[LAK on r2SCAN geometries] a-In–Ga–Zn–O with cation ratio In:Ga:Zn = 1:4:1, H atom (neighbours Ga at 1.57 Å (which has 3 O), Ga at 1.81 Å (4 O); nearest O at 2.25 and 2.31 Å) at interstitial H (charge -1; as H on metal; nearest metals Ga at 1.6 Å, Ga at 1.8 Å, Zn at 2.8 Å, Ga at 3.1 Å and In at 3.2 Å) (remark: such values missed their lab check, which had only other elements; a learned potential made the glass; usually not the lowest form at this charge): ²H QCC (C_Q) = 0.091 MHz, asymmetry η_Q of the quadrupole coupling tensor = 0.23
[PBE0-D3(BJ) on r2SCAN+rVV10 geometries] amorphous phase of As2Se3, reaction As-As + HF → As-F + H-As of one molecule with one As-As bond, at one 2.57 Å bond picked for a low transition state, with the attacked As bonded to 2 Se and 1 As, and the leaving As to 2 Se and 1 As at angles of 93° and 104° to the bond (remark: barely checked against measurements; a learned potential made the glass; other bonds change too; probably about 0.2 eV too low, to judge by coupled cluster on molecules; the highest of 2 saddles): ΔE‡ (relative to the separated gas molecule and glass) = 0.94 eV, activation energy E_a from the lowest-energy pre-reaction state at the bond = 1.20 eV
[transition-state theory on HSE06-D3(BJ)//r2SCAN+rVV10] amorphous Si2N2O with NH2, OH and NH surface densities of 1.7, 3.4 and 3.4 nm⁻², respectively, etch step (*NH)2(*O)SiF + HF(g) → (*NH)2SiF2 + *OH (HF breaking the Si-O back bond), at the Si that starts bonded to F at 1.59, O at 1.64, N at 1.69 and N at 1.71 Å, whose 1.64 Å bond breaks, 1.18 nm² cell (remark: r2SCAN+rVV10 missed its lab check on barriers; a higher saddle may lie on the way; its edge-sharing tetrahedra may be unusually reactive; one patch of a glass that a learned potential made; one site of one small amorphous model; the surface is metastable, as it has a lower form): log₁₀[k(25 °C)/s⁻¹] for reaction from the adsorbed complex = -20.1, log₁₀[k(250 °C)/s⁻¹] for reaction from the adsorbed complex = -5.9, log₁₀[k(600 °C)/s⁻¹] for reaction from the adsorbed complex = 1.7
[HSE06-D3(BJ)//r2SCAN+rVV10] SrF2 surface with (111) orientation, reaction Sr* + 2 F* + 2 HBr(g) → Sr vacancy + SrBr2(g) + 2 HF(g) at a top Sr atom (originally bonded to 7 F), 1.29 nm² cell (remark: r2SCAN+rVV10 missed its lab check on which materials etch): energy of the overall reaction per atom removed = 5.69 eV
[PBEsol on HSE06 geometries] amorphous Al2O3 on amorphous InGaZnO4, O vacancy with added N (charge +4; spin moment 1 μB; 1.5 Å into the amorphous Al2O3 from the interface; nearest its centre are N at 0.0 Å, O at 1.3 Å and O at 1.3 Å) in a stack (remark: atoms' shifts narrowly missed their lab check; one small model of the interface; includes a wider rearrangement of the stack; an unsure alignment; atoms move off their sites): defect-induced O 1s BE shift in the initial-state approximation (one atom, 3.4 Å from the defect center) = -0.55 eV, defect-induced Al 2p BE shift in the initial-state approximation (one atom, 3.5 Å from the defect center) = 0.51 eV, defect-induced O 1s BE shift in the initial-state approximation (one atom, 3.5 Å from the defect center) = 0.60 eV
[optB86b-vdW on r2SCAN geometries] W2C (#162), vacancy-mediated Mn diffusion, on W's site, paired with a vacancy of W (remark: not checked against measurements): vacancy–solute binding energy, positive for attraction = 0.14 eV
[BEEF-vdW on rev-vdW-DF2 geometries] (111) face of bare nickel, ordered monolayer of the thiol C12H23F3S (R-SH → RS* + ½ H2, R = 12,12,12-trifluorododecyl), 4.81 molecules per nm², 1 per cell (remark: this kind of calculation missed its lab check; such changes were mostly too negative): work function shift ΔΦ on coating = 0.00 eV
[rev-vdW-DF2 on r2SCAN+rVV10 geometries] amorphous GeS2, reaction S-S + HBr → S-Br + H-S of one molecule with one S-S bond, at one 2.05 Å bond picked for a low transition state, with the attacked S bonded to 1 S and 1 Ge, and the leaving S to 1 S and 1 Ge at an angle of 101° to the bond (remark: not checked against measurements; a learned potential made the glass): pre-reaction complex (PRC) formation energy from the free gas molecule and the empty glass host = -0.48 eV
[r2SCAN meta-GGA] amorphous oxide of Ga and Zn in the atomic ratio 2:1, O atom (neighbours Ga at 1.86 Å (which has 4 O), Ga at 2.03 Å (4 O), Zn at 2.03 Å (5 O), Zn at 2.07 Å (5 O); 3.77 Å from the defect) at an O vacancy with one H 3.6 Å away (charge -1; as H on metal; the missing O was bonded to 2 Ga and 1 Zn; the metals nearest to the vacant site are Ga at 1.5 Å, Ga at 1.6 Å, Zn at 2.1 Å, Ga at 3.2 Å and Ga at 3.2 Å) (remark: such values missed their lab check; a learned potential made the glass; metals trap two of the electrons; includes a lasting rearrangement of the glass; the sign means little, as η is near 1): ¹⁷O quadrupolar coupling constant C_Q = -2.72 MHz, asymmetry η_Q of the quadrupole coupling tensor = 0.99
[r2SCAN+rVV10//rev-vdW-DF2] reaction Ru(Me-amd)2(CO)2* → Ru(Me-amd)(CO)2* + Me-amd* on Ru(0001), Me-amd: N,N'-dimethylacetamidinate (remark: the same calculation in rev-vdW-DF2 missed its lab check; DFT didn't follow the whole path): activation barrier relative to the adsorbed reactant = 0.40 eV, transition-state energy referenced to the vapour-phase reactant = -5.13 eV
[r2SCAN meta-GGA] alpha-AlF3 (#167), Mn_{i}: Bader charge of the Mn atom in charge state +2 = 1.66 e, Bader charge of the Mn atom in charge state +1 = 0.98 e
[rev-vdW-DF2] atomic H on the Si-terminated hexagonal MoSi2(10-11) surface, 1.4 H atoms/nm², most stable site (remark: this method missed its lab check on pure metals): energy change per hydrogen atom adsorbed from H2 gas (negative if energy is released) = -0.44 eV
[transition-state theory with Eckart tunneling on ωB97M-V//ωB97X-D3(BJ)] the gas-phase abstraction ScCl3 + GeH3 → ScCl2 + GeH3Cl (remark: not checked against measurements; in ωB97M-V at 300 °C it's limited by the products' separation, so only an upper bound; overstated, as the saddle lies below the reactants): log₁₀ of the rate coefficient in cm³ molecule⁻¹ s⁻¹ at 100 °C in the high-pressure limit = -20.9, log₁₀ of the rate coefficient in cm³ molecule⁻¹ s⁻¹ at 200 °C in the high-pressure limit = -18.6, log₁₀ of the rate coefficient in cm³ molecule⁻¹ s⁻¹ at 300 °C in the high-pressure limit = -17.0, log₁₀ of the rate coefficient in cm³ molecule⁻¹ s⁻¹ at 400 °C in the high-pressure limit = -16.0
[r2SCAN on HSE06 geometries] bixbyite In2O3, Se_{O}, charge +1, spin 1/2, about C1 symmetry, nucleus: Se with 1 O at 2.36 Å and 4 In at 2.42 to 2.90 Å, part of the defect and with the most spin (remark: this charge is never the stable one; the isotropic part lacks core polarization; in a test radical the isotropic part was over 25% off the all-electron value): isotropic ⁷⁷Se hyperfine coupling constant = 393 MHz, anisotropic ⁷⁷Se hyperfine coupling constant b (A∥ = a + 2b) = 216 MHz
[r2SCAN meta-GGA] TaSi2 (#180), Cr_{Ta} (remark: not checked against measurements): Cr impurity formation energy, referenced to bulk Cr and bulk Ta = 1.35 eV
[DFT-LDA] polar orthorhombic (Pca21) HfO2 with La on 12.5% of the cation sites and compensating vacancies on 3.12% of the O sites, clamped to the polar phase's (111) plane at 0% biaxial strain, in its own lowest orientation, one quasi-random Hf28La4O62 cell (remark: not checked against measurements): ΔE relative to the polar Pca2_1 film = -0.4 meV per formula unit
[DFT (PBEsol)] migration of Sn atoms through the bulk iridium lattice (remark: the same calculation in r2SCAN missed its lab check): E(substitutional Sn) − E(most stable Sn state there) = 0.00 eV, energy of the Sn–vacancy complex on Ir sites above the most stable Sn configuration there = 1.41 eV
[DD-r2SCAN] rhombohedral LaAlO3 (R-3c), Mg on Al's site next to interstitial H, in its lowest form at each charge (remark: rough, as the host's stress is far from linear; not checked against measurements): pressure coefficient of ε(0/-2) − E_V = 16 meV/GPa, linear pressure coefficient of E_CBM − ε(0/-2) = -24 meV/GPa
[HSE06 on r2SCAN geometries] a-In–Ga–Zn–O with cation ratio In:Ga:Zn = 2:1:2, Zn atom (bonded to 4 O; 2.62 Å from the defect) at an O vacancy with one H 2.3 Å away (charge -1; as H on metal; the missing O was bonded to 2 In and 1 Zn; the metals nearest to the vacant site are In at 1.6 Å, In at 1.8 Å, Zn at 2.3 Å, Zn at 2.8 Å and Zn at 3.3 Å) (remark: such values missed their lab check; a learned potential made the glass; metals trap two of the electrons, and in HSE06 such forms are almost never as stable as charge +1): C_Q (e²qQ/h) of ⁶⁷Zn = -14.4 MHz
[r2SCAN meta-GGA] a Si vacancy with added 3 H near the interface of HfSiO4 on Si(001), 3.1 Å into the Si from interface 1, the upper (001) face of Si against HfSiO4 (remark: one site in one model; includes a wider rearrangement of the stack; the defect moves or rebonds away from this site; not checked against measurements): passivation energy E_pass vs. molecular H2 (E_F = E_v + E_g/2 of Si, exothermic if negative) = -0.73 eV
[RPBE] As on the Si site at the coincidence interface between tetragonal MoSi2(110) and N-terminated TiN(111), one solute atom per 0.71 nm², matched at 4:9 surface cells, rotated by 0.1°, TiN strained by 0.9% and 0.6% (remark: the same calculation in r2SCAN missed its lab check; an idealized interface, with no sites tried inside the TiN; the fracture surfaces are metastable): Rice-Wang change in work of separation per solute atom, solute on the MoSi2 fracture surface (negative if embrittling) = -1.10 eV
[HSE06 ΔSCF on r2SCAN geometries] amorphous Ga-Zn oxide (Ga:Zn = 1:2), O atom (neighbours Ga at 1.80 Å (which has 4 O), Zn at 1.90 Å (4 O), Zn at 1.98 Å (4 O); 3.23 Å from the defect) at an O vacancy holding one H (charge +1; as H on metal; the missing O was bonded to 2 Ga and 1 Zn; nearest metals Ga at 2.1 Å, Zn at 2.3 Å, Ga at 2.4 Å, Ga at 3.0 Å and Zn at 3.2 Å) (remark: not checked against measurements; a learned potential made the glass; includes a lasting rearrangement of the glass; without the cell's charged background, about 0.2 eV higher per unit of positive charge): O 1s binding energy relative to the average for oxygen in the defect-free film = -0.65 eV
[LAK on r2SCAN geometries] amorphous In-Ga oxide (In:Ga = 3:1), O atom (bonded to 2 In and 1 Ga; 2.41 Å from the defect) at an O vacancy (charge +2; the missing O was bonded to 3 In; nearest metals In at 2.5 Å, In at 2.6 Å, In at 2.9 Å, Ga at 3.1 Å and In at 3.2 Å) (remark: such values missed their lab check; a learned potential made the glass; includes a lasting rearrangement of the glass): ¹⁷O quadrupolar coupling constant C_Q = 4.54 MHz
[r2SCAN meta-GGA] amorphous In-Ga-Zn oxide (In:Ga:Zn = 2:1:3), O atom (bonded to 2 In and 1 Ga; 2.60 Å from the defect) at an O vacancy holding two H (charge +2; as one H on metal and a hydroxyl; the missing O was bonded to 3 In and 1 Zn; nearest metals In at 2.0 Å, Zn at 2.3 Å, In at 2.4 Å, In at 2.8 Å and Zn at 2.8 Å) (remark: not checked against measurements; a learned potential made the glass; without the cell's charged background, about 0.2 eV higher per unit of positive charge; with the core hole its sign may differ): initial-state O 1s binding energy relative to the average for oxygen in the defect-free film = 0.10 eV, O 1s BE shift (initial state only, same atom, defective minus pristine) = 0.04 eV